With DFT-r2SCAN, we obtain for PtB₂S₂ [P2₁/c, monoclinic] a net magnetic moment μ of 0.00 μB per atom.
Calculations on CaYGe3 [Cmcm] with DFT-r2SCAN yield a net magnetic moment μ of 0.00 μB per atom.
Calculations on Hg₂Ti₅N₄ [P3̄m1, trigonal] with DFT-r2SCAN yield a net magnetic moment μ of 0.00 μB per atom.
With DFT-PBE, we obtain for Pa₃Si [Pm3̄m, cubic] a net magnetic moment μ of 0.00 μB per atom.
With DFT-r2SCAN, we obtain for IrGa [P2₁3, cubic] a net magnetic moment μ of 0.00 μB per atom.
With r2SCAN+rVV10, we obtain for BaPdBiH [P3m1] a net magnetic moment μ of 0.00 μB per atom.
Calculations on BaPt₂Ag₂ [I4/mmm, tetragonal] with DFT-PBE yield a net magnetic moment μ of 0.00 μB per atom.
With DFT-PBEsol, we obtain for Ba₂ThAs₂ [P3̄m1, trigonal] a net magnetic moment μ of 0.00 μB per atom.
With rev-vdW-DF2, we obtain for Cs2BaKrO2 [R-3m] a net magnetic moment μ of 0.00 μB per atom.
Calculations on CsAu₂Ge₂ [I4/mmm, tetragonal] with DFT-PBE yield a net magnetic moment μ of 0.00 μB per atom.
Calculations on rocksalt TlBr with DFT-r2SCAN yield a net magnetic moment μ of 0.00 μB per atom.
Calculations on B2 IrAl [Pm-3m] with r2SCAN+rVV10 yield a net magnetic moment μ of 0.00 μB per atom.
With r2SCAN+rVV10, we obtain for rock-salt LaTe [Fm-3m] a net magnetic moment μ of 0.00 μB per atom.
With DFT-PBE, we obtain for ThAu₂Ga₂ [I4/mmm, tetragonal] a net magnetic moment μ of 0.00 μB per atom.
With DFT-r2SCAN, we obtain for Mg₂Zr₂Nb₃B₁₂ [R3̄m, rhombohedral] a net magnetic moment μ of 0.00 μB per atom.
With DFT-r2SCAN, we obtain for Ba₂HIO₆ [Cm, monoclinic] a net magnetic moment μ of 0.00 μB per atom.
With DFT-PBE, we obtain for B2 ZrRu a net magnetic moment μ of 0.00 μB per atom.
With DFT-r2SCAN, we obtain for Pt4AuInP [P4/mmm] a net magnetic moment μ of 0.00 μB per atom.
Calculations on NaSmTe2 [R-3m] with r2SCAN+rVV10 (remark: 4f moments left out) yield a net magnetic moment μ of 0.00 μB per atom.
Calculations on YCo3 [R-3m] with DFT-PBE yield a net magnetic moment μ of 0.89 μB per atom. Experimentally, it has a saturation moment per atom of 0.38 μB (crystalline, average Co moment).
With DFT-r2SCAN, we obtain for Ba₃Cu₆Sn₂Sb₄ [I4/mmm, tetragonal] a net magnetic moment μ of 0.00 μB per atom.
Calculations on LuNiGa₂ [Cmcm, orthorhombic] with DFT-r2SCAN yield a net magnetic moment μ of 0.00 μB per atom.
With DFT-r2SCAN, we obtain for TlY₂CuSe₄ [R3m, rhombohedral] a net magnetic moment μ of 0.00 μB per atom.
With DFT-PBE, we obtain for VCr [P4/nmm] a net magnetic moment μ of 0.00 μB per atom.
Calculations on Cs₂Ba₅Au₁₁Sn₂ [R3̄m, rhombohedral] with DFT-PBE yield a net magnetic moment μ of 0.04 μB per atom.
Calculations on ordered In₀.₅Al₁.₅O₃ [Pna2₁, orthorhombic] with DFT-r2SCAN yield a net magnetic moment μ of 0.00 μB per atom.
Calculations on BeAlB [F-43m] with DFT-r2SCAN yield a net magnetic moment μ of 0.00 μB per atom.
Calculations on Zr2ON2 [Iba2] with DFT-r2SCAN yield a net magnetic moment μ of 0.00 μB per atom.
Calculations on Nd₂RhGe₆ [Amm2, orthorhombic] with DFT-r2SCAN (remark: 4f moments left out) yield a net magnetic moment μ of 0.00 μB per atom.
With r2SCAN+rVV10, we obtain for Zr₂Te₂IBr [Pmn2₁, orthorhombic] a net magnetic moment μ of 0.00 μB per atom.
Calculations on EuYAl₄ [F4̄3m, cubic] with DFT-r2SCAN yield a net magnetic moment μ of 0.00 μB per atom.
Calculations on Ca₂Ru₂Al [Immm, orthorhombic] with DFT-r2SCAN yield a net magnetic moment μ of 0.00 μB per atom.